Computed values

Rb$_2$NaLi$_3$H$_6$ [C2] | DFT (PBEsol) | transverse speed of sound in a polycrystal 2.257 km/s | elastic Debye temperature 310.1 K
K$_2$SnBr$_4$ [C2/m] | DFT (PBEsol) | transverse speed of sound in a polycrystal 1.414 km/s | elastic Debye temperature 144.3 K
RbCdIrBr5Cl [P1] | MACE-MPA-0+D3(BJ) (machine-learned potential) | transverse speed of sound in a polycrystal 1.175 km/s | elastic Debye temperature 121.4 K
Ti$_5$MoN$_6$ [P$\bar{6}$2m] | DFT (PBEsol) | transverse speed of sound in a polycrystal 5.528 km/s | elastic Debye temperature 860.3 K
KHgBiBr$_3$Cl$_3$ [P1] | DFT (PBEsol) (remark: doubtful: it relaxed to a cell whose proportions differ from the given one's by over 8%) | transverse speed of sound in a polycrystal 0.955 km/s | elastic Debye temperature 98.64 K
In3Al3Sb2As4 [P3m1] | HSE06 hybrid DFT | transverse speed of sound in a polycrystal 2.603 km/s | elastic Debye temperature 284.7 K
Sc$_3$TiAu$_4$ [P4/mmm] | DFT (PBEsol) | transverse speed of sound in a polycrystal 1.894 km/s | elastic Debye temperature 240.6 K
Al3NPAs [Imm2] | DFT (PBEsol) | transverse speed of sound in a polycrystal 3.928 km/s | elastic Debye temperature 506.8 K
Sn$_2$HfSiO$_8$ [C2/m] | DFT (PBEsol) | transverse speed of sound in a polycrystal 3.871 km/s | elastic Debye temperature 577.1 K
Sc$_2$Te$_2$Se [Cc] | PET-OMAD-S (machine-learned potential) | transverse speed of sound in a polycrystal 2.194 km/s | elastic Debye temperature 242.4 K
Cs$_2$RuBrCl$_5$ [I4mm] | MACE-MPA-0 (machine-learned potential) | transverse speed of sound in a polycrystal 1.126 km/s | elastic Debye temperature 114.9 K
Ca8CoPt [Fm-3m] | HSE06 hybrid DFT | transverse speed of sound in a polycrystal 2.420 km/s | elastic Debye temperature 244.1 K
ordered CuHgInTe$_{0.5}$S$_{2.5}$ [P1] | DFT (PBEsol) | transverse speed of sound in a polycrystal 1.857 km/s | elastic Debye temperature 216.8 K
InAlBAs3 [Cm, monoclinic] | DFT (PBEsol) | transverse speed of sound in a polycrystal 2.988 km/s | elastic Debye temperature 359.0 K
Zr3TeSe2 [R32] | SevenNet-0 (machine-learned potential) | transverse speed of sound in a polycrystal 2.382 km/s | elastic Debye temperature 284.5 K
Co$_3$AlNi$_2$ [P3m1] | DFT (PBEsol) | transverse speed of sound in a polycrystal 3.421 km/s | elastic Debye temperature 513.7 K